First-principles data

Calculations on a free-standing (010) film of 6 cation layers cut from antipolar orthorhombic (Pbca) HfO2 (indexed on a 10.0 × 5.2 × 5.0 Å cell, with 5 H2O taken up on each face per 50 Å² cell) with r²SCAN+rVV10 (remark: this method missed its lab check) yield a surface energy (mean of both faces, relative to the crystal and free H2O at 0 K) of -0.3 J/m2 and an energy change from the bare film (per H2O taken up, negative if favorable) of -1.577 eV. With LC-ωPBE-D3(BJ)/SMD//B3LYP-D4, we obtain for the aqueous reaction Si(OH)(CH3)3 + HF → CH4 + SiF(OH)(CH3)2 (undissociated molecules at 1 mol/L in pure water, no explicit solvent) (remark: checked against only a few measurements; the continuum hydrates HF too weakly) a Gibbs energy of reaction at 25 °C of -142.8 kJ/mol. Calculations on an O atom (bonded to 3 In at 2.03 to 2.09 Å) in amorphous 3:1:2 indium-gallium-zinc oxide (pristine structure from quench run 3) with LAK on r²SCAN geometries (remark: such values missed their lab check; a learned potential made the glass) yield a quadrupole coupling C_Q of ¹⁷O of 4.08 MHz. With harmonic transition-state theory on rev-vdW-DF2, we obtain for SiCl$_{3}$CH$_{3}$* dissociation into CH$_{3}$* and SiCl$_{3}$* on Cu(111) (remark: this method missed its lab check on barriers; a lower path, on which other bonds change too, may exist; only an estimate, as no saddle converged; further bonds break past the saddle) a log10 of the forward rate constant in s⁻¹ (200 °C) of -1.3, a log10 of the forward rate constant in s⁻¹ (300 °C) of 1.3, a log10 of the forward rate constant in s⁻¹ (400 °C) of 3.2, a log10 of the backward rate constant in s⁻¹ (300 °C, per site at unit coverages) of 5.0 and a log10 of the reaction probability per collision from the gas (300 °C) of -11.5. Calculations on WCl5 adsorbed on a full inhibitor layer of (dimethylamino)trimethylsilane (bound by SiMe3(NMe2) → SiC5H14N* + ½ H2; 2.0 per nm²) on bare W(110) surface (at a gas pressure of 10 Pa, in a 1.48 nm² simulation cell) with transition-state theory on rev-vdW-DF2//r²SCAN+rVV10 (remark: not checked against measurements; the inhibitors move aside, over an unknown barrier; with estimated vibrations) yield a log10 of the equilibrium fractional coverage by the intact molecule, ignoring reactions (400 °C) of 0.0. With PBE0-D3(BJ)//ωB97X-D3(BJ), we obtain for the gas-phase dissociative ionization e⁻ + ZnEt(CF3) → ZnEt + CF3⁺ + 2 e⁻ (remark: not checked against measurements) a thermochemical threshold energy at 0 K of 12.05 eV. With r²SCAN, we obtain for a Zn atom (bonded to 4 O; 3.01 Å from the defect) at an O vacancy holding two H (charge 0; as two H on metals; the missing O was bonded to 1 In and 3 Zn; nearest metals Zn at 1.9 Å, In at 2.0 Å, Zn at 2.1 Å, Zn at 2.9 Å and Zn at 3.1 Å) in a-InGaZnO$_{4}$ at a low density of 4.75 g/cm³ (remark: such values missed their lab check; a learned potential made the glass) a quadrupole coupling C_Q of ⁶⁷Zn of 8.9 MHz and a field-gradient asymmetry η of 0.32. Calculations on H2O adsorbed on a full inhibitor layer of ethanol (bound by EtOH → C2H5O* + ½ H2; 6.7 per nm²) on clean (100) surface of TiN (lateral cell area: 1.78 nm²) with r²SCAN+rVV10 (remark: this method missed its lab check on layers' densities and losses; the reference surface relaxed to a lower form) yield a molecular adsorption energy (negative if bound) of -1.07 eV. Calculations on Y-substituted Pbca ZrO$_{2}$ (6.25% of cation sites) carrying both compensating (1.56%) and uncompensated (1.56%) vacancies on the O sublattice (stress-free, Zr$_{30}$Y$_{2}$O$_{62}$ SQS supercell, one configuration) with DFT-LDA (remark: not checked against measurements) yield a shortest edge of the pseudocubic cell of 5.001 Å, a middle edge of the pseudocubic cell of 5.049 Å and a longest edge of the pseudocubic cell of 5.216 Å. With LAK on r²SCAN geometries, we obtain for an O atom (neighbours Ga at 1.88 Å (which has 3 O), Zn at 2.06 Å (4 O), Zn at 2.09 Å (4 O), In at 2.30 Å (5 O); 2.35 Å from the defect) at an O vacancy (charge +1; the missing O was bonded to 1 In, 1 Ga and 1 Zn; nearest metals Ga at 1.7 Å, In at 1.9 Å, Zn at 2.0 Å, Ga at 3.2 Å and Zn at 3.5 Å) in amorphous 2:1:1 indium-gallium-zinc oxide (remark: a learned potential made the glass; this form is never the stable one in HSE06) a net s spin on the atom (in its PAW sphere) of 0.007 electrons and a net p spin on the atom (in its PAW sphere) of 0.068 electrons. With r²SCAN, we obtain for 4H-SiC (P63mc) doped with 3.8×10²⁰ cm⁻³ As (0.781% of the C sublattice) (charge-neutral periodic doping, hexagonal site bonded to 4 silicon atoms, cell fixed to the undoped r2SCAN lattice, dopant site symmetry 3m, no spin-orbit interaction) (remark: the same calculation in HSE06 missed its lab check; another form is close in energy, and other methods may prefer it) a theoretical change in the band gap on doping (between the host-like band edges) of -0.065 eV. Calculations on gaseous BiS⁻ (triplet, anion of: bismuth monosulfide) with B2GP-PLYP-D3(BJ)//ωB97X-D3(BJ) (remark: the singlet is spin-contaminated, so the true gap is probably about twice this) yield an electronic energy of the singlet relative to the triplet of 0.21 eV. With harmonic transition-state theory on r²SCAN+rVV10//rev-vdW-DF2, we obtain for Ni(CO)$_{4}$* → Ni(CO)$_{3}$* + CO* on the Al/Ni-terminated NiAl(110) surface with 12.8 preadsorbed Al atoms/nm² (simulation cell of 0.94 nm² in the surface plane) (remark: the same calculation in rev-vdW-DF2 missed its lab check on clean surfaces' barriers; the saddle has no imaginary mode on a rigid slab; the surface itself rearranges; may be too fast, as any rise to the separated fragments isn't counted) a log10 of the reaction probability per collision from the gas (300 °C) of -5.4. With GGA-PBEsol, we obtain for Al randomly substituted for Ti in titanium (P6$_{3}$/mmc, #194) (12.0 for every 100 atomic sites of the perfect crystal) a shortest distance from Al to the nearest Al of 2.77 Å, a shortest distance from Al to the nearest Ti of 2.76 Å and a shortest distance from Ti to the nearest Ti of 2.73 Å. Calculations on O in place of one Si atom 2.5 Å below the Si-terminated tetragonal MoSi2(112) surface with rev-vdW-DF2 (remark: metastable, as a structure with a displaced host atom lies over 1 eV lower) yield a height of O above the clean surface's top atoms of -2.83 Å, a displacement of O from the lattice site of 0.46 Å, a distance from O to the nearest Mo of 2.15 Å, a distance from O to the nearest Si of 2.25 Å, a Bader charge of O of -1.05 e and a largest displacement of a host atom of 0.34 Å. With detailed balance with unit sticking on rev-vdW-DF2, we obtain for Al(CH$_{3}$)Cl$_{2}$/Al$_{3}$Ti(110) (Al-terminated) (remark: this method missed its lab check on binding energies) a log10 of the desorption rate constant in s⁻¹ (200 °C) of -1.2, a log10 of the desorption rate constant in s⁻¹ (300 °C) of 1.9 and a log10 of the desorption rate constant in s⁻¹ (400 °C) of 4.1.